DFT results

At the r2SCAN+rVV10 level, an O atom (in Cl2MoO2; bonded to Mo) of reacted MoO2Cl2 (turned into Cl2FMoO2 (with F from the slab, on F and Sn)) on fluorinated rutile SnO2(110) with terminal and bridging F coverages of 4.7 and 4.7 nm⁻² (0.78 nm⁻² coverage) (remark: other products may be lower) shows a d(O–Mo) of 1.65 Å and a height along the surface normal, measured from the adsorbate-free slab's topmost heavy atom of 2.7 Å.
According to r2SCAN+rVV10, an O atom (in ClMoO2; bonded to Mo) of reacted MoO2Cl2 (split into ClMoO2 (on O and Y) and Cl (on Y)) on hydroxylated bixbyite Y2O3(111) substrate with 3.1 × 10¹⁴ bridging OH groups/cm² (0.52 nm⁻² coverage) (remark: other products may be lower) has a d(O–Mo) of 1.69 Å and a height along the surface normal, measured from the adsorbate-free slab's topmost heavy atom of 1.8 Å.